Calculated properties

thermal ALD of TiSi2 on Si-terminated C54-TiSi2(111) from Ti(CH3)2Cp2, then SiH4, then H2, doses: 10 Pa for 2 s then 100 Pa for 10 s then 100 Pa for 10 s, with 5 s purges; a mean-field microkinetic model on optB88-vdW//rev-vdW-DF2 (worse than guessing on published processes) (remark: this model missed its lab check; the model has no sink for the precursor's carbon, so any that stays limits growth; saturation is unsure, as dense layers rebuild the surface; no growth of TiSi2, with solid SiC favoured; that may be false, as this functional puts deposition too far uphill); net Si growth per cycle (100 °C) 0.00 atoms/nm²; net Ti growth per cycle (100 °C) 0.00 atoms/nm²; net Si growth per cycle (200 °C) 0.00 atoms/nm²; net Ti growth per cycle (200 °C) 0.00 atoms/nm²; net Si growth per cycle (300 °C) 0.00 atoms/nm²; net Ti growth per cycle (300 °C) 0.00 atoms/nm²